Compound & Symmetry & experiment & Functional & ΔE$_f$ [eV per atom] \\
\hline
tetragonal WRh$_2$Pt & I4/mmm & - & r2SCAN meta-GGA & -0.25 \\
rhombohedral Hf$_2$CBi$_2$ & R$\bar{3}$m & - & r²SCAN+rVV10 & -0.64 \\
LiMg2Ga & Fm-3m & - & r2SCAN meta-GGA & -0.20 \\
tetragonal La$_5$Au$_2$In & I4/mcm & - & r2SCAN meta-GGA & -0.64 \\
monoclinic AuAlBr$_5$ & C2/c & - & r²SCAN+rVV10 & -0.72 \\
MoNiRu & Cmcm & - & r2SCAN meta-GGA & -0.01 \\
tetragonal CaCo$_4$Si$_6$ & I$\bar{4}$2m & - & r2SCAN meta-GGA & -0.39 \\
rhombohedral CaC$_2$ & R$\bar{3}$m & CaC2 (C11, I4/mmm): formation enthalpy = -59.8 kJ/mol, or -0.207 eV/atom (298 K) & r2SCAN meta-GGA & -0.09 \\
orthorhombic Sr$_2$CuS$_3$ & Immm & - & r2SCAN meta-GGA & -1.66 \\
rhombohedral Y$_8$PtGe$_3$Te$_4$ & R$\bar{3}$m & - & r²SCAN+rVV10 & -1.40 \\
MgAgAu2Al2 & P-3m1 & - & r2SCAN meta-GGA & -0.38 \\
orthorhombic Li$_2$La$_2$Si$_3$ & Cmcm & - & r2SCAN meta-GGA & -0.69 \\